Calculated properties

[HSE06] wurtzite AsGa in P63mc: theoretical band gap = 1.42 eV; vs experiment: AsGa (F-43m): band gap 1.42 eV (300 K, bulk)
[LDA] MgSnO2 in P4mm (remark: doubtful: it includes the strain energy of another functional's geometry): formation energy = -1.81 eV/atom